{"compound": "Se2Y3", "space_group": "R-3c, No. 167", "system": "(11-20)-oriented surface, thickness t = 13.7 Å", "method": "HSEsol", "computed band-gap energy [eV]": 0.00}
{"compound": "GeSiTa4", "system": "thin (101)-oriented layer, thickness of about 8 Å, with substitution of the outermost Ge by Ti", "method": "HSE12s+SOC", "computed band-gap energy [eV]": 0.00}